r²SCAN run on Li3Ag2F4 in R-3m, (10-14) surface finished: surface formation energy = 0.7 J m⁻²